Task: estimate the LAK on r²SCAN geometries result for an In atom (bonded to 6 O; 2.42 Å from the defect) at interstitial H (charge +1; as a hydroxyl; nearest metals Zn at 2.2 Å, Ga at 2.3 Å, In at 2.4 Å, In at 2.6 Å and Zn at 2.7 Å) in InGaZnO4 (amorphous) (remark: such values missed their lab check, which had only other elements; a learned potential made the glass).
Answer: quadrupole coupling C_Q of ¹¹⁵In 152 MHz